First-principles data

NaF [Pm-3m] | PW91 | mean electron effective mass 0.54 electron masses
SnSiO₄ [Cmmm], at 8 GPa | MACE-MPA-0+D3(BJ) (machine-learned potential) | lowest optical phonon at the zone centre (negative if imaginary) 109.2 cm⁻¹
δ′-NbN, +0.8% biaxial strain in the (0001) plane | MACE-MPA-0 (machine-learned potential) | lowest optical phonon at the zone centre (negative if imaginary) 186.9 cm⁻¹
CuGaO2 [P4mm] | r2SCAN+rVV10 | theoretical band gap 0.00 eV [expt.: CuGaO2 (delafossite): optical gap = 3.6 eV (direct absorption edge)]
W₃TlO₉ [P6mm], -3.6% biaxial strain in the (10-10) plane | DFT (PBE) | lattice constant c 3.708 Å | density 8.511 g/cm³ | mean distance to the nearest neighbour 1.979 Å | shortest distance from Tl to its first shell of neighbours 3.105 Å | longest distance from Tl to its first shell of neighbours 3.152 Å | strain normal to the (10-10) plane 1.365 %
Co6TiSiGe5 [P6mm], at 15 GPa | DFT-LDA | net magnetic moment 0.00 μB per atom
K2NiF4-type Ca₂SiO₄ | r2SCAN meta-GGA | hole mass (harmonic mean over directions) 1.080 m_e
LaNbO₄ [Pmn2₁] | MACE-MPA-0 (machine-learned potential) | formation energy -3.04 eV per atom